First-principles data

Task: estimate the the study of a defect (r2SCAN, against HSE06's band edges, with one trapped carrier's self-interaction removed) result for Zn_Al in ordered Ga0.125Al0.875N (Cm, no. 8).
Answer: formation energy of the defect with the Fermi level at mid-gap, under growth conditions that favour it 1.22 eV

Task: estimate the the study of a defect (r2SCAN+rVV10, against HSE06's band edges) result for interstitial Li in MgHgTe2 (R3m).
Answer: formation energy of the defect with the Fermi level at mid-gap, under growth conditions that favour it 0.21 eV and midgap interstitial formation energy E_form relative to the elemental phase -1.40 eV

Task: estimate the the study of a defect (r2SCAN+rVV10, against HSE06's band edges) result for v_Sb in SbSiTe3 (R-3, no. 148).
Answer: formation energy of the defect with the Fermi level at mid-gap, under growth conditions that favour it -0.23 eV

Q: What does the study of a defect (r2SCAN, against HSE06's band edges) give for Tc on Ga's site in InGa3N4 (Cm)?
A: The formation energy of the defect with the Fermi level at mid-gap, under growth conditions that favour it is 1.34 eV and the ΔHf of the defect at EF = E_VBM + Eg/2 on its energetically preferred site, in its most favorable growth limit is 1.34 eV.

Q: What does the study of a defect (r2SCAN, against HSE06's band edges) give for interstitial N in PdSe (P42/mbc)?
A: The formation energy of the defect with the Fermi level at mid-gap, under growth conditions that favour it is 4.06 eV and the midgap interstitial formation energy E_form relative to the elemental phase is 3.03 eV.

Task: estimate the the study of a defect (r2SCAN, against HSE06's band edges) result for P_i in ordered Ga1.75Al0.25O3 (P-1, no. 2).
Answer: formation energy of the defect with the Fermi level at mid-gap, under growth conditions that favour it 2.05 eV and midgap interstitial formation energy E_form relative to the elemental phase 1.32 eV

Task: estimate the the study of a defect (r2SCAN, against HSE06's band edges) result for Sr_i in MgCa2O3 (P-3m1, no. 164).
Answer: formation energy of the defect with the Fermi level at mid-gap, under growth conditions that favour it 4.87 eV and midgap interstitial formation energy E_form relative to the elemental phase 4.75 eV

Q: What does the study of a defect (r2SCAN, against HSE06's band edges) give for Cl_i in anatase TiO2?
A: The formation energy of the defect with the Fermi level at mid-gap, under growth conditions that favour it is 4.82 eV and the midgap interstitial formation energy E_form relative to the elemental phase is 3.62 eV.

Task: estimate the the study of a defect (r2SCAN, against HSE06's band edges) result for As on S's site in In4GeS4 (Pa-3).
Answer: formation energy of the defect with the Fermi level at mid-gap, under growth conditions that favour it 1.15 eV

Q: What does the study of a defect (r2SCAN, against HSE06's band edges) give for Hg_Ga in GaZn2CuTe4 (I-42m, no. 121)?
A: The formation energy of the defect with the Fermi level at mid-gap, under growth conditions that favour it is -0.04 eV.

Q: What does the study of a defect (r2SCAN, against HSE06's band edges) give for Cr on Ga's site in zinc-blende GaAs (F-43m)?
A: The formation energy of the defect with the Fermi level at mid-gap, under growth conditions that favour it is 1.31 eV.

Q: What does the study of a defect (r2SCAN, against HSE06's band edges) give for Si_P in Na2YSnP3O12 (Cc, no. 9)?
A: The formation energy of the defect with the Fermi level at mid-gap, under growth conditions that favour it is 1.28 eV.

Task: estimate the the study of a defect (r2SCAN, against HSE06's band edges) result for Na_i in CdCuAgGeSe4 (I-4, no. 82).
Answer: formation energy of the defect with the Fermi level at mid-gap, under growth conditions that favour it 1.23 eV and midgap interstitial formation energy E_form relative to the elemental phase -0.89 eV

Q: What does the study of a defect (r2SCAN, against HSE06's band edges) give for C on As's site in BeZnSi2As4 (I-4)?
A: The formation energy of the defect with the Fermi level at mid-gap, under growth conditions that favour it is 1.55 eV and the ΔHf of the defect at EF = E_VBM + Eg/2 on its energetically preferred site, in its most favorable growth limit is 1.55 eV.

Task: estimate the the study of a defect (r2SCAN, against HSE06's band edges) result for H_i in bixbyite In2O3 (Ia-3, no. 206).
Answer: formation energy of the defect with the Fermi level at mid-gap, under growth conditions that favour it -0.50 eV

Q: What does the study of a defect (r2SCAN+rVV10, against HSE06's band edges) give for Li_i in InZnAgSe3 (Cm, no. 8)?
A: The formation energy of the defect with the Fermi level at mid-gap, under growth conditions that favour it is 0.76 eV and the midgap interstitial formation energy E_form relative to the elemental phase is -1.35 eV.